At the rev-vdW-DF2 level, solid C8H12Si (SMILES C=C[Si](C=C)(C=C)C=C) (molecular crystal, space group Pbca, 8 formula units per primitive cell) (remark: this method missed its lab check on differences between like compounds; melting and decomposition are ignored; this functional's sublimation energies depend on the pseudopotentials) shows a log10(p_vap/Pa) at -75 °C of -1.4, a log10(p_vap/Pa) at -25 °C of 2.1, a log10(p_vap/Pa) at 25 °C of 4.4 and a solid–vapour equilibrium temperature at 1 Torr of 248 K.
According to r²SCAN+SOC, orthorhombic YRhGa (Pnma) (r2SCAN-optimized geometry with lattice parameters b < a < c) has a ballistic conductance per unit area across the (001) plane of 0.221 ×10¹⁵ S/m², a ballistic conductance per unit area across the (100) plane of 0.431 ×10¹⁵ S/m², a ballistic conductance per unit area across the (010) plane of 0.614 ×10¹⁵ S/m², a ballistic conductance per unit area across the (110) plane of 0.604 ×10¹⁵ S/m², a ballistic conductance per unit area across the (101) plane of 0.359 ×10¹⁵ S/m² and a ballistic conductance per unit area across the (011) plane of 0.551 ×10¹⁵ S/m².
At the r²SCAN ΔSCF on HSE06 geometries level, a Si atom (bonded to 1 F at 1.57 Å and 3 O at 1.60 Å; bonded to the added F; 3.7 Å into the amorphous SiO2 from the interface) at an O dangling bond (backed by one Si) with F in place of the O (charge 0; 3.9 Å into the amorphous SiO2 from the interface) in a stack of SiO2-covered Si(001) (remark: atoms' shifts narrowly missed their lab check; one small model of the interface; the frozen core made Si's shifts 12% too large in test molecules; includes this model's interface dipole) shows a Si 2p XPS chemical shift from the mean binding energy inside the defect-free silicon of 4.43 eV.
According to rev-vdW-DF2, subsurface O_i in Cu(111) (O coverage 5.9 atoms/nm² (3 per cell), most weakly bound atom at its most stable subsurface site within 2.15 Å of the surface, the rest staying adsorbed) (remark: a host atom moved far off its site) has a smallest of the three oxygen vibration frequencies in the rigid-lattice approximation of 202 1/cm, a wavenumber ν̃ of the second highest of three localised oxygen vibrations in a static lattice of 317 1/cm and an O local vibrational mode (LVM) frequency, highest of three, host frozen of 369 1/cm.
At the LAK on r²SCAN geometries level, a Zn atom (neighbours O at 1.90, 1.96, 1.98, 2.11 and 2.30 Å; nearest metal Ga at 2.70 Å; 5.19 Å from the defect) at an O vacancy (charge +1; the missing O was bonded to 1 In, 1 Ga and 1 Zn; nearest metals Ga at 1.7 Å, In at 2.0 Å, Zn at 2.5 Å, Ga at 3.2 Å and Ga at 3.5 Å) in a-InGaZnO (In:Ga:Zn = 1:4:1) (remark: a learned potential made the glass; this form is never the stable one in HSE06) shows an integrated s spin density within the atom's PAW sphere of 0.002 electrons, a p-orbital spin population in the atom's PAW sphere of 0.002 electrons and a local d spin magnetization in the PAW sphere of 0.003 electrons.
At the r²SCAN level, a single F atom inserted into amorphous WSi2 (in one cell, at the highest saddle of the easiest endless path, with nearby atoms Si 1.76, Si 1.98, W 2.45 Å away, without zero-point energy) (remark: not checked against measurements; a cell of the glass isn't fully settled; for H in metallic glasses such barriers are mostly above the measured ones; a learned potential made the glass) shows a permeability activation energy EΦ per atom referenced to F2(g) of -0.09 eV and an activation energy for diffusion Qd of 2.05 eV.
At the r²SCAN-D4//ωB97X-D3(BJ) level, gas-phase HfF2(NH2) fragmenting into HfF(NH2) and atomic fluorine (remark: not checked against measurements; the spin-orbit correction may lower a closed shell slightly too much) shows a dissociation energy at 0 K of 7.03 eV.
According to r²SCAN+rVV10, a Zn atom (bonded to 2 C, and to 4 Mo of the surface) of intact adsorbed ZnEt2 on bare Mo(110) (coverage 0.89 per nm²) (remark: at best metastable, as a reacted form is lower) has a minimum bond distance r_min(Zn–C) of 1.98 Å, a maximum Zn–C bond length of 2.21 Å, a shortest Zn–Mo_surf bond distance of 2.58 Å, a longest adsorbate–surface Zn–Mo bond of 3.10 Å and a height z (z = 0 at the top heavy atom of the adsorbate-free surface) of 2.1 Å.